We ran MACE-MPA-0 (machine-learned potential) on Cd5HgS3Te3 [P3m1] and found that its energy of formation is -0.4 eV per atom. We ran PET-OMAD-S (machine-learned potential) on NaAgCl2 [Amm2] and found that its energy of formation is -1.1 eV per atom. When Ti3CN2 [P-3m1] is calculated with DFT-PBE, the energy of formation is -1.5 eV per atom. We ran revTPSS on HfVCSi [R3m] and found that its energy of formation is -0.6 eV per atom. We ran DFT-PBE on SnNi2P2 [Cmcm] and found that its energy of formation is -0.2 eV per atom. We ran DFT-PBE on RuPdNi2Ge4 [Pm] (remark: doubtful: it includes the strain energy of another functional's geometry) and found that its energy of formation is -0.3 eV per atom. When MgCd3Zn2Te6 [P3m1] is calculated with PBEsol+D3 (remark: doubtful: it includes the strain energy of another functional's geometry), the energy of formation is -0.3 eV per atom. We ran DFT (LDA) on ordered PtGe0.25Si0.75 [Pm] and found that its energy of formation is -0.6 eV per atom. When Li2FeTe2 [P-4m2] (ferromagnetic order) is calculated with DFT-PBEsol (remark: doubtful: it includes the strain energy of another functional's geometry), the energy of formation is -0.4 eV per atom. We ran PW91 on KCuI3 [P63/mmc] (remark: doubtful: it includes the strain energy of another functional's geometry) and found that its energy of formation is -0.7 eV per atom. When ordered TiGa0.75Al0.25 [Pmmm] is calculated with rSCAN (remark: doubtful: it includes the strain energy of another functional's geometry), the energy of formation is -0.5 eV per atom. When MgZnAl4O8 [F-43m] is calculated with DFT-PBEsol, the energy of formation is -2.9 eV per atom. We ran DFT-r2SCAN on WV2MoO10 [P-4] and found that its energy of formation is -2.4 eV per atom. We ran DFT-PBE on cubic HfO2 [Fm-3m] (remark: doubtful: it includes the strain energy of another functional's geometry) and found that its energy of formation is -3.5 eV per atom. As measured, HfO2 (phase not stated) has a formation enthalpy of -271 kcal/mol (298 K). We ran DFT-PBE on ZrNb2Co2Pd7 [Pmmn] and found that its energy of formation is -0.4 eV per atom. When Pr7Co2Ga3 [Cm] is calculated with DFT-PBE, the energy of formation is -0.3 eV per atom. When PdPt2NiSi4 [Pm] is calculated with DFT (LDA) (remark: doubtful: it includes the strain energy of another functional's geometry), the energy of formation is -0.7 eV per atom. When CoMn [P-6m2] is calculated with DFT-PBE (remark: doubtful), the energy of formation is 0.0 eV per atom. We ran DFT-r2SCAN on B2 CoFe [Pm-3m] and found that its energy of formation is -0.2 eV per atom. We ran DFT-PBE on Dy3Co11C4 [P6/mmm] and found that its energy of formation is -0.1 eV per atom. When ZrTa7Si8 [Pmmm] is calculated with DFT-PBE (remark: doubtful: it includes the strain energy of another functional's geometry), the energy of formation is -0.3 eV per atom. We ran DFT-PBE on TiSiC2 [P3m1] (P3m1 configuration, 38% heteroatomic pairs) and found that its energy of formation is -0.1 eV per atom. We ran LAK on Sr2TiRuO6 [I4/m] (remark: doubtful: it includes the strain energy of another functional's geometry) and found that its energy of formation is -2.9 eV per atom. When LuGa2AlO6 [R3] is calculated with MACE-MPA-0 (machine-learned potential), the energy of formation is -2.7 eV per atom.